When n-type conduction in cesium silver antimony chloride double perovskite (space group Fm-3m, cubic) is calculated with r²SCAN+SOC, the thermoelectric power at 300 K and a carrier density of 1e+18 cm⁻³ is -488 μV/K, the thermoelectric power at 300 K and a carrier density of 1e+19 cm⁻³ is -292 μV/K, the thermoelectric power at 300 K and a carrier density of 1e+20 cm⁻³ is -119 μV/K and the thermoelectric power at 300 K and a carrier density of 1e+21 cm⁻³ is -29 μV/K.
We ran HSE06+SOC on electrons in CaBi2O6 (space group P-31m) and found that its thermoelectric power at 300 K and a carrier density of 1e+18 cm⁻³ is -370 μV/K, its thermoelectric power at 300 K and a carrier density of 1e+19 cm⁻³ is -183 μV/K and its thermoelectric power at 300 K and a carrier density of 1e+20 cm⁻³ is -55 μV/K.
We ran r²SCAN+SOC on electrons in Li2TeO4 (space group P4122) and found that its thermoelectric power at 300 K and a carrier density of 1e+18 cm⁻³ is -433 μV/K, its thermoelectric power at 300 K and a carrier density of 1e+19 cm⁻³ is -240 μV/K, its thermoelectric power at 300 K and a carrier density of 1e+20 cm⁻³ is -85 μV/K and its thermoelectric power at 300 K and a carrier density of 1e+21 cm⁻³ is -21 μV/K.
We ran HSE06+SOC on n-type conduction in ordered Cs0.5Li0.5F (space group C2/c, monoclinic) and found that its thermoelectric power at 300 K and a carrier density of 1e+18 cm⁻³ is -403 μV/K, its thermoelectric power at 300 K and a carrier density of 1e+19 cm⁻³ is -212 μV/K and its thermoelectric power at 300 K and a carrier density of 1e+20 cm⁻³ is -67 μV/K.
When electrons in Ba(N3)Cl (space group P21/m) is calculated with r²SCAN+SOC, the thermoelectric power at 300 K and a carrier density of 1e+18 cm⁻³ is -509 μV/K, the thermoelectric power at 300 K and a carrier density of 1e+19 cm⁻³ is -313 μV/K, the thermoelectric power at 300 K and a carrier density of 1e+20 cm⁻³ is -136 μV/K and the thermoelectric power at 300 K and a carrier density of 1e+21 cm⁻³ is -30 μV/K.
We ran HSE06+SOC on p-type carriers in Bi2Sr5O2 (space group P4/mmm, tetragonal) and found that its thermoelectric power at 300 K and a carrier density of 1e+18 cm⁻³ is 289 μV/K, its thermoelectric power at 300 K and a carrier density of 1e+19 cm⁻³ is 125 μV/K and its thermoelectric power at 300 K and a carrier density of 1e+20 cm⁻³ is 60 μV/K.
We ran HSE06+SOC on p-type carriers in Bi2ZnBa2 (space group Ibam, orthorhombic) and found that its thermoelectric power at 300 K and a carrier density of 1e+18 cm⁻³ is 23 μV/K, its thermoelectric power at 300 K and a carrier density of 1e+19 cm⁻³ is 29 μV/K, its thermoelectric power at 300 K and a carrier density of 1e+20 cm⁻³ is 52 μV/K and its thermoelectric power at 300 K and a carrier density of 1e+21 cm⁻³ is 17 μV/K.
We ran r²SCAN+SOC on holes in TaRuAs (space group F-43m) (remark: The undoped crystal's own electrons and holes change the coefficient by 10 μV/K or more up to 10¹⁹ per cm³ at 900 K, and the second set's often at heavier doping and lower temperature too. Those values hang on the gap, and on giving electrons and holes the same relaxation time. r2SCAN usually makes a gap too narrow. HSE06 gives these bands a gap of 1.32 eV) and found that its thermoelectric power at 300 K and a carrier density of 1e+18 cm⁻³ is 577 μV/K, its thermoelectric power at 300 K and a carrier density of 1e+19 cm⁻³ is 381 μV/K, its thermoelectric power at 300 K and a carrier density of 1e+20 cm⁻³ is 199 μV/K and its thermoelectric power at 300 K and a carrier density of 1e+21 cm⁻³ is 76 μV/K.
We ran r²SCAN+SOC on p-type carriers in BeSiAsP (space group I212121, orthorhombic) and found that its thermoelectric power at 300 K and a carrier density of 1e+18 cm⁻³ is 478 μV/K, its thermoelectric power at 300 K and a carrier density of 1e+19 cm⁻³ is 287 μV/K, its thermoelectric power at 300 K and a carrier density of 1e+20 cm⁻³ is 131 μV/K and its thermoelectric power at 300 K and a carrier density of 1e+21 cm⁻³ is 44 μV/K.
When p-type carriers in Ag3SbS4 (space group Pmn21, orthorhombic) is calculated with HSE06+SOC, the thermoelectric power at 300 K and a carrier density of 1e+18 cm⁻³ is 494 μV/K, the thermoelectric power at 300 K and a carrier density of 1e+19 cm⁻³ is 301 μV/K, the thermoelectric power at 300 K and a carrier density of 1e+20 cm⁻³ is 148 μV/K and the thermoelectric power at 300 K and a carrier density of 1e+21 cm⁻³ is 72 μV/K.
When p-type carriers in orthorhombic ε-gallium oxide is calculated with r²SCAN+SOC (remark: The holes are so heavy that they may hop rather than move in bands, which the calculation assumes), the thermoelectric power at 300 K and a carrier density of 1e+18 cm⁻³ is 760 μV/K, the thermoelectric power at 300 K and a carrier density of 1e+19 cm⁻³ is 562 μV/K, the thermoelectric power at 300 K and a carrier density of 1e+20 cm⁻³ is 364 μV/K and the thermoelectric power at 300 K and a carrier density of 1e+21 cm⁻³ is 169 μV/K.
When n-type conduction in WTb3B7 (space group Cmcm, orthorhombic) is calculated with r²SCAN+SOC (remark: The undoped crystal's own electrons and holes change the coefficient by 10 μV/K or more up to 10²¹ per cm³ at 300 K, up to 10²¹ at 600 K and up to 10²¹ at 900 K, and the second set's often at heavier doping and lower temperature too. Those values hang on the overlap, and on giving electrons and holes the same relaxation time. r2SCAN can close a real gap. In the DFT code and without spin-orbit coupling, HSE06 gives these bands no gap), the thermoelectric power at 300 K and a carrier density of 1e+18 cm⁻³ is -14 μV/K, the thermoelectric power at 300 K and a carrier density of 1e+19 cm⁻³ is -15 μV/K, the thermoelectric power at 300 K and a carrier density of 1e+20 cm⁻³ is -22 μV/K and the thermoelectric power at 300 K and a carrier density of 1e+21 cm⁻³ is -31 μV/K.
When n-type conduction in Hf2Y2O5Se2 (space group I4/mmm, tetragonal) is calculated with r²SCAN+SOC, the thermoelectric power at 300 K and a carrier density of 1e+18 cm⁻³ is -558 μV/K, the thermoelectric power at 300 K and a carrier density of 1e+19 cm⁻³ is -361 μV/K, the thermoelectric power at 300 K and a carrier density of 1e+20 cm⁻³ is -178 μV/K and the thermoelectric power at 300 K and a carrier density of 1e+21 cm⁻³ is -36 μV/K.
When holes in Bi2(SeO3)2(SeO4) (space group C2/c) is calculated with r²SCAN+SOC (remark: The holes are so heavy that they may hop rather than move in bands, which the calculation assumes), the thermoelectric power at 300 K and a carrier density of 1e+18 cm⁻³ is 715 μV/K, the thermoelectric power at 300 K and a carrier density of 1e+19 cm⁻³ is 517 μV/K, the thermoelectric power at 300 K and a carrier density of 1e+20 cm⁻³ is 321 μV/K and the thermoelectric power at 300 K and a carrier density of 1e+21 cm⁻³ is 135 μV/K.
When n-type conduction in Ca2Ba2P2S (space group I4/mmm, tetragonal) is calculated with r²SCAN+SOC (remark: The undoped crystal's own electrons and holes change the coefficient by 10 μV/K or more up to 10¹⁸ per cm³ at 900 K, and the second set's often at heavier doping and lower temperature too. Those values hang on the gap, and on giving electrons and holes the same relaxation time. r2SCAN usually makes a gap too narrow. HSE06 gives these bands a gap of 1.13 eV), the thermoelectric power at 300 K and a carrier density of 1e+18 cm⁻³ is -387 μV/K, the thermoelectric power at 300 K and a carrier density of 1e+19 cm⁻³ is -199 μV/K and the thermoelectric power at 300 K and a carrier density of 1e+20 cm⁻³ is -68 μV/K.
We ran HSE06+SOC on holes in Ag3VS4 (space group Pmn21) and found that its thermoelectric power at 300 K and a carrier density of 1e+18 cm⁻³ is 480 μV/K, its thermoelectric power at 300 K and a carrier density of 1e+19 cm⁻³ is 288 μV/K, its thermoelectric power at 300 K and a carrier density of 1e+20 cm⁻³ is 134 μV/K and its thermoelectric power at 300 K and a carrier density of 1e+21 cm⁻³ is 28 μV/K.